Simulation summary

* hydroxylated β-Ga2O3(010), with 5.8 terminal OH and 5.8 bridging OH per nm², surface Ga atom (bonded to 5 O, and to N of the adsorbate; 1.7 Å below the adsorbate-free surface's top heavy atom) beside the adsorbed product of the step O-H* + Zr(NMe2)4 → O-Zr(NMe2)3* + HNMe2, coverage 0.73 per nm²: PBEsol ΔSCF on r2SCAN+rVV10 geometries (remark: its lab check passed, but had no case like this; its calibration, in a metal, may not carry over; the product may have lower forms) core-level Ga 2p3/2 binding energy (from the vacuum level of the adsorbate-free surface, calibrated to one measured line) 1121.81 eV